{"formula": "ferroelectric orthorhombic hafnium(IV) oxide", "case": "Si_{Hf}-Si_{Hf} complex, charge -1, spin 1/2, about C1 symmetry, nucleus: Hf with 7 O at 2.05 to 2.68 Å, 3.24 Å from the atom with the most spin", "xc": "PBEsol on HSE06 geometries", "remark": "this charge is never the stable one; the electron may be partly the host's own; the isotropic part lacks core polarization", "Hf-177 isotropic HFCC [MHz]": 15.4, "¹⁷⁷Hf dipolar HFC A_dip (A∥ = A_iso + 2A_dip) [MHz]": 0.94}
{"formula": "corundum (aluminum(III) oxide)", "case": "Zn_{Al}-Hf_{Al} complex, charge +1, spin 1/2, about C1 symmetry, nucleus: Hf with 6 O at 1.99 to 2.09 Å, part of the defect, 3.98 Å from the atom with the most spin", "xc": "r2SCAN on HSE06 geometries", "remark": "HSE06, which gave the structure, may spread the hole too far; the isotropic part lacks core polarization", "Hf-177 isotropic HFCC [MHz]": -4.29, "¹⁷⁷Hf dipolar HFC A_dip (A∥ = A_iso + 2A_dip) [MHz]": 0.22}
{"formula": "hafnium zirconate (HfZrO4)", "sg": "Pc, monoclinic", "case": "Ta_{Hf}-Si_{Hf} complex, polar orthorhombic phase, Hf and Zr in alternate (001) planes, charge 0, spin 1/2, about C1 symmetry, nucleus: Hf with 7 O at 2.03 to 2.29 Å, 3.74 Å from the atom with the most spin", "xc": "PBEsol on HSE06 geometries", "remark": "hardly checked against measurements for such a metal; this charge is never the stable one; the isotropic part lacks core polarization", "Hf-177 isotropic HFCC [MHz]": 1.49, "¹⁷⁷Hf dipolar HFC A_dip (A∥ = A_iso + 2A_dip) [MHz]": 0.54}